DFT results

With PBE, we obtain for AgCuAl2O4 (space group P-6m2) a c33 of 480.2 GPa and a c44 of 26.01 GPa.